{"compound": "bare (010) surface of β-Ga₂O₃", "system": "top Ga atom (originally bonded to 3 O) carrying 1 acac (the surface has 1 H on its O atoms), in-plane supercell area: 1.37 nm2", "method": "r2SCAN+rVV10", "remark": "the surface is metastable, as it has a lower form", "outward displacement Δz of the gallium atom [Å]": 0.27, "Nb(Ga–surface), remaining": 2}
{"compound": "otherwise hydrogen-terminated Si(110) surface", "system": "band of the Si-Cl stretch of Cl bonded to Si (mixed with the motion of the slab's own bonds; one mode per cell) at the reacting site after the step SiCl4(g) → SiCl3* + Cl* (at two bonded surface atoms (bare Si and bare Si)), slab model with a cell area of 1.3 nm²", "method": "r2SCAN+rVV10", "remark": "the product may have lower forms", "d_avg of the bonds involved in the stretching mode [Å]": 2.087, "Cartesian force constant of the bonded pair projected onto the bond axis [eV/Å²]": 12.7, "participation of the named motion in the band [%]": 67}
{"compound": "reaction HCl* → Cl* + H* on Si-terminated PtSi(011) (axes b < a < c) precovered with 6.3 Cl per nm²", "system": "periodic surface cell of 1.58 square nanometres", "method": "rev-vdW-DF2", "remark": "this method missed its lab check on clean surfaces' barriers; the surface itself rearranges", "Ea from the adsorbed reactant [eV]": 0.69, "apparent activation energy relative to the gas-phase reactant [eV]": 0.52, "coverage-induced shift of the transition-state energy from its clean-surface value, both relative to the gas phase [eV]": 0.63}
{"compound": "2H-MoS₂ (space group P63/mmc) with O replacing 1% of the S atoms (3.7×10²⁰ cm⁻³)", "system": "periodically doped layered bulk, dopants neutral, r2SCAN+rVV10 cell kept as before doping", "method": "r2SCAN+rVV10", "remark": "not checked against measurements", "average linear lattice expansion if the cell were free to relax [%]": -0.077, "c-axis lattice strain upon cell relaxation [%]": 0.043, "eigenstrain perpendicular to the c axis [%]": -0.137, "doping-induced linear strain coefficient β (ε = βN) [Å^3]": -2.09, "calculated band gap change due to dopant-induced lattice strain alone [eV]": 0.005}
{"compound": "zincite (zinc oxide)", "system": "pair made of Ag substituting for Zn and a Zn monovacancy (AgZn–VZn), total magnetic moment 2 μB for q = +1 and 1 μB for q = 0", "method": "DD-r2SCAN", "remark": "the spin is unsure", "ΔQ (+1/0) [amu^½ Å]": 3.24, "maximum atomic displacement between charge states +1 and 0 [Å]": 0.20}
{"compound": "transfer of one oxygen atom from O₃* to the surface, leaving O₂*, on Ir(111) initially covered with 1.2 EtCp groups/nm²", "system": "periodic surface cell of 1.61 square nanometres", "method": "rev-vdW-DF2", "remark": "this method missed its lab check on clean surfaces' barriers; no saddle, as the path falls straight to the products", "maximum energy along the proposed path relative to the separately adsorbed products [eV]": 2.10, "maximum energy along the proposed reaction path, relative to the gas-phase reactant [eV]": -2.91}
{"compound": "clean (-111)-oriented slab of monoclinic ZrO₂", "system": "etch step *ZrCl + *O + HCl(g) → *ZrCl-Cl + *O-H, where Cl is shared with Zr (HCl splitting its H-Cl bond; once the site has reacted with 1 HCl), in-plane supercell area: 1.33 nm2", "method": "rev-vdW-DF2//r2SCAN+rVV10", "remark": "not checked against measurements", "reaction energy ΔEr from the isolated reactants to the product [eV]": -0.63}
{"compound": "Mo/o-HfO₂/Mo stack in short circuit ((001)-oriented Pca2_1 film, (110)-oriented metal)", "system": "8 cation planes thick, bcc Mo strained to fit the film, abrupt single-domain model, polarization counted from cubic fluorite, with 1/2 N added for each outermost cation at its top interface, polarized toward the top interface, at the interface that the polarization points toward", "method": "r2SCAN+rVV10", "remark": "not checked against measurements", "area-normalised count of contacts from film hafnium to electrode molybdenum [per nm²]": 28.0, "min. contact length (film Hf to electrode Mo) [Å]": 2.82, "⟨d⟩ of Hf(film)–Mo(electrode) contacts [Å]": 3.30}
{"compound": "hexagonal gallium nitride", "system": "Ni substituting for Ga (NiGa), defect charge -1, spin moment 2 μB, concentration 1·10²⁰ cm⁻³, neglecting scattering by free electrons and holes", "method": "HSE06 (partly with r2SCAN force constants) + T-matrix and Boltzmann transport", "remark": "the same calculation in r2SCAN missed its lab check on dopants that give free carriers; the defect's scattering is probably a little low; leaves out scattering by the defect's spin or reorientation; from a small supercell, whose images affect the defect strongly", "average inverse phonon lifetime due to defects at 1 THz [ns⁻¹]": 0.23, "average inverse phonon lifetime due to defects at 1.5 THz [ns⁻¹]": 1.3, "average inverse phonon lifetime due to defects at 2 THz [ns⁻¹]": 5.2, "average inverse phonon lifetime due to defects at 3 THz [ns⁻¹]": 45, "average inverse phonon lifetime due to defects at 4 THz [ns⁻¹]": 54, "average inverse phonon lifetime due to defects at 6 THz [ns⁻¹]": 27}
{"compound": "the reaction cyclo[CCH2CHCHCHCHCH2CH]* → cyclo[CCCH2CHCHCHCHCH2]* + H* on Al/Cu-terminated θ-CuAl2(101)", "method": "r2SCAN+rVV10//rev-vdW-DF2", "remark": "not checked against measurements; the surface itself rearranges", "reaction energy relative to isolated adsorbed species, without coadsorbate interactions [eV]": 0.27}
{"compound": "o-phase Hf₀.₅Zr₀.₅O₂(100) on an amorphous SiO₂ layer", "system": "Zr atom (bonded to 6 O at 2.02 to 2.52 Å and 1 F at 2.12 Å; bonded to the added F; 1.4 Å into the orthorhombic Hf0.5Zr0.5O2 from the interface) at an O vacancy with added F (charge +1; 0.4 Å into the orthorhombic Hf0.5Zr0.5O2 from the interface) in a stack", "method": "HSE06 hybrid DFT", "remark": "one small model of the interface; the alloy is an ordered stand-in", "Zr IAO charge (ground state) [e]": 1.69}
{"compound": "cubic niobium", "space_group": "Im-3m, no. 229", "system": "Al solute substituting for Nb at the screw dislocation with Burgers vector 1/2⟨111⟩, 1/2⟨111⟩ dislocation, line along ⟨111⟩, one defect every 8.5 Å along the dislocation", "method": "RPBE on PBEsol geometries", "remark": "the same calculation in r2SCAN missed its lab check in other metals", "binding energy to the dislocation (positive = attractive) [eV]": 0.07}